colusite Cu13Ge3WS16
functional: DFT-r2SCAN
plasma frequency: 1.37 eV
√⟨v_F²⟩: 2.10 ×10⁵ m/s
ρ_0λ product: 59.4 ×10⁻¹⁶ Ω m²

Mg8Ir2Pd (Immm)
functional: DFT-r2SCAN
width of the energy range where the principal components of Re ε differ in sign: 0.00 eV
mean imaginary dielectric constant ε₂ due to interband transitions at wavelengths of 800 to 2500 nm: 36

KOsCl6 (C2/c)
functional: r2SCAN+rVV10
E_hull: 11 meV atom⁻¹
cohesive energy (E_coh): 3.31 eV per atom
ρ: 3.41 g/cm^3
formation energy with SOC: -1.138 eV per atom

BaPtZn (Pnma)
functional: DFT-r2SCAN
imaginary part of the interband dielectric function at 3 eV: 11
imaginary part of the interband dielectric function at 5 eV: 4.2

CsPu2Cl8 (P4/mmm)
functional: r2SCAN+rVV10
on-site magnetic moment m_Pu: 4.41 Bohr magnetons
on-site magnetic moment m_Cl: -0.04 Bohr magnetons

La2GeWO8 (I-4)
functional: DFT-r2SCAN
enthalpy of formation: -2.93 eV per atom

Tl2HfTe3O12 (R-3m)
functional: DFT-r2SCAN
enthalpy of formation: -1.52 eV per atom

RbLaPdO3 (C2/m)
functional: r2SCAN shifted to the HSE06 gap
RI at 589 nm (3° from the c axis): 2.02
refractive index at 589 nm nearly normal to the bc plane: 2.29
b-axis refractive index at 589 nm: 2.39